Q: What does r²SCAN give for LaYRu₂Zn (Imm2)?
A: The elastic modulus c11 is 131 GPa, the elastic modulus c12 is 103 GPa, the elastic modulus c13 is 60.6 GPa, the elastic modulus c22 is 178 GPa, the elastic modulus c23 is 67.7 GPa and the elastic modulus c33 is 150 GPa.

Q: What does r²SCAN give for CuNb(PO₄)₂ (P2₁/m)?
A: The electron effective mass is 7.50 m_e.